Computed values

Calculations on Y₃FeO₆ [Cmc2₁, #36] with r2SCAN+U yield a net moment of 0.5 μB/atom. Calculations on L10 MnIr with DFT (r2SCAN) yield a net moment of 0.0 μB/atom.